HSE06 run on Ga2BiSbS4 (space group P2/m) (remark: doubtful: it includes the strain energy of another functional's geometry) finished: energy relative to the composition-weighted average of GaBiS2 and GaSbS2 in their R-3m forms = 3.965 meV atom⁻¹
r2SCAN run on MnSi2 (space group I4/mmm) finished: Poisson's ratio from the Hill-averaged bulk and shear moduli = 0.218